Simulation summary

TiCu2S3 in P2_1/m by r2SCAN+rVV10 shifted to the HSE06 gap -> calculated offset of the absorption onset above the band gap 0.05 eV, direct absorption onset at α = 10 μm⁻¹ 1.79 eV, 589 nm absorption coefficient due to k-conserving transitions 12 per μm, ideal solar cell efficiency for a 0.5 μm thick absorber with direct absorption only 30.5 %
Ca3AgGa3Ge2 in P-62m by r²SCAN -> C_abs/V of a small sphere in water (400–700 nm) 14 μm²/μm³, C_abs/V of a small sphere in water (700–1350 nm) 3.8 μm²/μm³
Fe7Cr in Fm-3m by r²SCAN -> unscreened free-electron (Drude) plasma energy 3.60 eV, lowest plasmon energy 11.97 eV, plasmonic quality factor −ε1/ε2 at 633 nm 0.19, solar absorptance αs (opaque) 34 %, VLT (10 nm film) 19 %, average imaginary part of the interband relative permittivity (800–2500 nm) 66
CuAuI2 in Pm by r2SCAN+rVV10 -> average volume per atom 29.2 Å³/atom
AlZnCsAs2 in Cmme by r2SCAN + spin-orbit coupling -> r²SCAN energy gap with spin-orbit interaction 1.23 eV
Ga2Ca4Si5 in P2/m by r²SCAN -> C_abs/V of a small sphere in water (400–700 nm) 14 μm²/μm³, C_abs/V of a small sphere in water (700–1350 nm) 8.3 μm²/μm³
Pt in R-3m by r²SCAN -> average Bader charge of Pt 0.00 e
Al3PtMg3Si2 in P-62m by r²SCAN -> Al–Si nearest-neighbor distance 2.57 Å, Pt–Al nearest-neighbor distance 2.59 Å, Mg–Pt nearest-neighbor distance 2.71 Å
AuCu14Mn in Amm2 by r²SCAN -> calculated VBM–CBM gap 0.00 eV
C8H40N4O16P4 in P2_1/c by r2SCAN+rVV10 -> calculated Eg (direct) 6.62 eV
CuCoHf in Cmcm by r²SCAN -> Hf 5d PDOS at EF (states/eV/Hf atom) 0.87, Co 3d PDOS at EF (states/eV/Co atom) 0.61, Cu 3d PDOS at EF (states/eV/Cu atom) 0.21
GaInZnSeS3 in P1 by r²SCAN -> single-crystal elastic constant C45 -0.7 GPa, single-crystal elastic constant C46 0.3 GPa, single-crystal elastic constant C56 0.3 GPa
InAsO3 in Pnma by r²SCAN -> As quadrupolar coupling magnitude 184 MHz, highest As NQR frequency 92.2 MHz
NiAl2 in I4/mcm by r²SCAN -> average Bader charge of Ni -2.81 e, average Bader charge of Al 1.40 e
Ti2Pd4In3 in C2/m by r²SCAN -> single-crystal elastic constant C46 -13.9 GPa
Y4ON3 in Pm-3m by r²SCAN -> average QTAIM atomic volume of Y 13.2 Å³, average QTAIM atomic volume of O 13.7 Å³, average QTAIM atomic volume of N 16.2 Å³